Calculated properties

When a (010) slab of MgHgS$_{2}$ (Cm, no. 8) (7.6 Å thick film) is calculated with GGA-PBEsol, the electron affinity is 4.3 eV. When a (100) slab of In$_{3}$Ga$_{2}$AsSb$_{4}$ (Imm2, no. 44) (8.9 Å thick film) is calculated with GGA-PBEsol, the ionization potential is 4.6 eV. We ran r2SCAN+rVV10 on a (010) slab of C54 RuAl$_{2}$ (10.0 Å thick film) and found that its work function is 4.9 eV. We ran HSE on the (110) surface of La2InGa (Fm-3m) (8.1 Å film) and found that its calculated band gap is 0.0 eV. When CoPd$_{4}$Ni$_{4}$ (I4/mmm, no. 139) is calculated with LDA (VWN), the calculated band gap is 0.0 eV. We ran LDA on NaScAsPO7 (P1) (remark: doubtful: it includes the strain energy of another functional's geometry) and found that its energy of mixing from NaScAs2O7 and NaScP2O7 in the C2 structure is 1.850 meV/atom. We ran HSE on a (101) slab of Zr$_{2}$TiGa$_{2}$ (P4/mbm, no. 127) (5.0 Å thick film) and found that its net magnetic moment is 0.2 μB per atom. When silicon on the gallium site (4-fold site) in Ga$_{4}$AlN$_{3}$P$_{2}$ (C2, no. 5) (on 1 of 12 sublattice sites) is calculated with r²SCAN, the lattice constant a is 10.82 Å, the lattice constant b is 4.873 Å, the lattice constant c is 7.641 Å, the mean distance from the doped site to its 2 nearest neighbours is 1.792 Å and the change in volume per atom is -0.686 %. When a neutral In vacancy in CoPdAu2In (P3m1) (30-atom cell) is calculated with r2SCAN+rVV10, the density of states within about 0.4 eV of the Fermi level is 0.456 states/eV per atom, the net spin moment of the cell is 0.089 μB and the largest spin moment on one atom is 2.154 μB. When gallium on the antimony site (site 1 of 2) in MnCoSb (Fm$\bar{3}$m, no. 225) (on 1 of 8 sublattice sites) is calculated with HSE, the density of states within about 0.4 eV of the Fermi level is 0.411 states/eV per atom, the spin polarisation near the Fermi level is -15.70 %, the net spin moment of the cell is 41.57 μB and the largest spin moment on one atom is 4.296 μB. When Sr$_{3}$Pb$_{5}$O$_{8}$ (Cm, no. 8) is calculated with r2SCAN+rVV10 (remark: doubtful: the cell and its end members may not have kept one structure), the energy of mixing from PbO and SrO in the Pbcm structure is 37.15 meV/atom. We ran LDA on a 2D sheet of TlGeF$_{2}$Br (P2$_{1}$/m, no. 11) (1 monolayer) (remark: doubtful: it includes the strain energy of another functional's geometry) and found that its formation energy is -1.6 eV per atom.